Computed values

interstitial C near the interface of amorphous Al2O3 on amorphous InGa3Zn2O8, 0.8 Å into the amorphous InGa3Zn2O8 from interface 2, bonded to 1 Ga + 2 O at charge +2, bonded to 1 Ga + 1 In + 1 O at charge 0, Fermi level at the VBM of amorphous InGa3Zn2O8, against graphite by r²SCAN (remark: one site in one model; includes a wider rearrangement of the stack; not checked against measurements) => formation energy (charge +2) -1.86 eV
tetragonal SrTiO3 (I4/mcm), Ag on Ti's site, charge 0, spin 1/2, about C1 symmetry, nucleus: Ag with 6 O at 1.97 to 2.11 Å, part of the defect and with the most spin by PBEsol on HSE06 geometries (remark: this charge is never the stable one; some of the distortion may be the host's own) => net spin on the atom (in its Voronoi cell) 0.336 electrons